Formula & Symmetry & Case & Method & ⁶⁷Zn quadrupolar coupling constant C$_{Q}$ [MHz] & Site spin magnetisation (Voronoi-cell integration) [electrons] \\
\hline
wurtzite zinc oxide & No. 186 & Pt replacing Zn, charge +1, spin 1/2, about Cs symmetry, nucleus: Zn with 4 O at 1.96 to 2.01 Å, 3.05 Å from the atom with the most spin, mean of 2 alike & DD-PBE0 on HSE06 geometries & 7.79 & 0.010 \\
InGaZnO$_{4}$ (IGZO) & No. 10 & Si replacing Ga neighboring a Zn antisite on the Ga site, Ga and Zn ordered in rows, charge +1, spin 1/2, about C1 symmetry, nucleus: Zn with 4 O at 1.94 to 1.99 Å, 2.5 Å from the atom with the most spin & DD-PBE0 on HSE06 geometries & -7.07 & 0.011 \\